Compound & Space group & System & Method & Result & experiment \\
\hline
PbVO$_{2}$(SeO$_{3}$)F & #61 & geometry: r2SCAN & G0W0@HSE06 & calculated least direct gap 5.02 eV & - \\
CuInSnSe$_{4}$ & #82 & - & GW (G0W0@r2SCAN) & calculated least direct gap 1.28 eV; calculated band gap with spin-orbit coupling 1.21 eV; calculated least direct gap with spin-orbit coupling 1.21 eV & CuInSnSe4 (tetragonal): band gap 0.71 eV \\